Calculations on Ba5Sr4Mg (space group P4/mmm) with r2SCAN+SOC (remark: doubtful: it includes the strain energy of another functional's geometry) yield a formation energy per atom of 0.00 eV atom⁻¹.
With PET-OMat-S (machine-learned potential), we obtain for MgLa2Co2 (space group P4/mbm) a formation energy per atom of -0.06 eV atom⁻¹.
With MACE-MPA-0+D3(BJ) (machine-learned potential), we obtain for Ga6P5Sb (space group Cm) a formation energy per atom of -0.22 eV atom⁻¹.
With AM05, we obtain for Rh5Co (space group P-3m1) (remark: doubtful: it includes the strain energy of another functional's geometry) a formation energy per atom of 0.04 eV atom⁻¹.
Calculations on Y4CSeS (space group Imma) with DFT-LDA (remark: doubtful: it includes the strain energy of another functional's geometry) yield a formation energy per atom of -1.32 eV atom⁻¹.
Calculations on MnFe3Se4F4 (space group P3m1) with rev-vdW-DF2 yield a formation energy per atom of -0.98 eV atom⁻¹.
With AM05, we obtain for Al3InGa2Te6 (space group Cm) (remark: doubtful: it includes the strain energy of another functional's geometry) a formation energy per atom of -0.22 eV atom⁻¹.
With r2SCAN+SOC, we obtain for Pt4Cu3Al3 (space group P3m1) (remark: doubtful: it includes the strain energy of another functional's geometry) a formation energy per atom of -0.56 eV atom⁻¹.
Calculations on CdMgZnO3 (space group Cmc21) with DFT (PBEsol) yield a formation energy per atom of -1.73 eV atom⁻¹.
With PET-OMAD-S (machine-learned potential), we obtain for VMo3N4 (space group P-6m2) a formation energy per atom of -0.77 eV atom⁻¹.
With hybrid DFT (HSE06), we obtain for Hf6C3N2O (space group C2/m) (remark: doubtful: it includes the strain energy of another functional's geometry) a formation energy per atom of -1.61 eV atom⁻¹.
Calculations on Sc3In2Te6 (space group C2/m) with PET-OMat-S (machine-learned potential) yield a formation energy per atom of -0.92 eV atom⁻¹.
With hybrid DFT (HSE06), we obtain for V3Mo2Pd (space group P4/mmm) (remark: doubtful: it includes the strain energy of another functional's geometry) a formation energy per atom of -0.14 eV atom⁻¹.
Calculations on Cd4Al3GaAs4S4 (space group R3m) with SevenNet-0 (machine-learned potential) yield a formation energy per atom of -0.57 eV atom⁻¹.
Calculations on Y2SiS (space group I4_1/amd) with SOGGA11 (remark: doubtful: it includes the strain energy of another functional's geometry) yield a formation energy per atom of -1.57 eV atom⁻¹.
Calculations on Nb5Fe (space group C2/m) with PET-OMat-S (machine-learned potential) yield a formation energy per atom of 0.02 eV atom⁻¹.